Computed values

formula & system & method & remark & result \\
\hline
reaction Ni(CH2CHCH2)(Cp)* + H* → Ni(Cp)* + CH3CHCH2* on Si-terminated NiSi2(111) precovered with 5.2 H per nm² & surface cell area 1.15 nm² & harmonic transition-state theory on RPBE//rev-vdW-DF2 & the barrier may be too high, as the path starts above the reactants' lowest state; a lower path, on which other bonds change too, may exist; the path may rise further; only an estimate, as no saddle converged; may be too fast, as any rise to the separated fragments isn't counted & log10 of the forward rate constant in s⁻¹ at 200 °C, per site at unit coverages -4.7; log10 of the forward rate constant in s⁻¹ at 300 °C, per site at unit coverages -1.5; log10 of the forward rate constant in s⁻¹ at 400 °C, per site at unit coverages 0.7 \\
the reaction AlCl* → Al* + Cl* on Al/Rh-terminated RhAl(110) precovered with 8.9 O per nm² & 1.01 nm² cell & harmonic transition-state theory on optB88-vdW//rev-vdW-DF2 & the same calculation in rev-vdW-DF2 missed its lab check on clean surfaces' barriers; the surface itself rearranges; the layer rearranges into a higher form than its reference, and a lower one may exist; the saddle has no imaginary mode on a rigid slab; may include a further rebuilding of the surface & lg(k$_{fwd}$/s⁻¹) at 200 °C -3.5; lg(k$_{fwd}$/s⁻¹) at 300 °C -0.8; lg(k$_{fwd}$/s⁻¹) at 400 °C 1.2 \\
the reaction Rh(C2H4)2(acac)* → Rh(CH3C(O)CHC(CH2)O)(C2H4)2* + H* on Rh(111) precovered with 15.9 Zn per nm² & 1.57 nm² cell, acac: acetylacetonate & harmonic transition-state theory on RPBE//rev-vdW-DF2 & may be too fast, as any rise to the separated fragments isn't counted; the reactant is unbound in this method, so this means little & lg(k$_{fwd}$/s⁻¹) at 200 °C -12.3; lg(k$_{fwd}$/s⁻¹) at 300 °C -8.1; lg(k$_{fwd}$/s⁻¹) at 400 °C -5.1 \\
bond-breaking step CH$_3$OH* → CH$_3$O* + hydrogen adatom on molybdenum (110) with a preadsorbed PF$_3$ density of 3.6 nm⁻² & surface cell area 1.12 nm² & harmonic transition-state theory on optB88-vdW//rev-vdW-DF2 & the same calculation in rev-vdW-DF2 missed its lab check on clean surfaces' barriers & lg(k$_{fwd}$/s⁻¹) at 200 °C 10.0; lg(k$_{fwd}$/s⁻¹) at 300 °C 10.6; lg(k$_{fwd}$/s⁻¹) at 400 °C 11.0; log10 of the site-normalized backward rate constant in s⁻¹ at unit coverages, 300 °C -1.9 \\
splitting of surface-bound Al(C$_2$H$_5$)$_2$(acac) into Al(C$_2$H$_5$)$_2$ and acac adsorbates on the RuAl(110) surface terminated by aluminum and ruthenium & acac: acetylacetonate & harmonic transition-state theory on RPBE//rev-vdW-DF2 & the reactant is unbound in this method, so this means little & lg(k$_{fwd}$/s⁻¹) at 200 °C 7.6; lg(k$_{fwd}$/s⁻¹) at 300 °C 8.6; lg(k$_{fwd}$/s⁻¹) at 400 °C 9.4 \\
O atom transfer from adsorbed CH$_3$CO to the Al-terminated NiAl(100) surface, leaving CH$_3$C* & - & harmonic transition-state theory on optB88-vdW//rev-vdW-DF2 & the same calculation in rev-vdW-DF2 missed its lab check on barriers & lg(k$_{fwd}$/s⁻¹) at 200 °C 10.3; lg(k$_{fwd}$/s⁻¹) at 300 °C 10.8; lg(k$_{fwd}$/s⁻¹) at 400 °C 11.2; log10 of the site-normalized backward rate constant in s⁻¹ at unit coverages, 300 °C 2.3 \\
reaction Hf(NH3)Cp2Cl2* → HfCp2Cl2* + NH3* on Hf/N-terminated HfN(100) & - & harmonic transition-state theory on rev-vdW-DF2 & this method missed its lab check on barriers; only an estimate, as no saddle converged & lg(k$_{fwd}$/s⁻¹) at 200 °C 12.5; lg(k$_{fwd}$/s⁻¹) at 300 °C 12.8; lg(k$_{fwd}$/s⁻¹) at 400 °C 13.0; log10 of the site-normalized backward rate constant in s⁻¹ at unit coverages, 300 °C 3.8 \\
the reaction Ni(CH2CHCH2)(Cp)* → Ni(CH2CHCH2)* + (Cp)* on Ni/Si-terminated NiSi(111) precovered with 7.8 Ni per nm² & 1.16 nm² cell & harmonic transition-state theory on RPBE//rev-vdW-DF2 & an adsorbed state may be short-lived; only an estimate, as no saddle converged; may be too fast, as any rise to the separated fragments isn't counted & lg(k$_{fwd}$/s⁻¹) at 200 °C 12.7; lg(k$_{fwd}$/s⁻¹) at 300 °C 12.8; lg(k$_{fwd}$/s⁻¹) at 400 °C 12.8 \\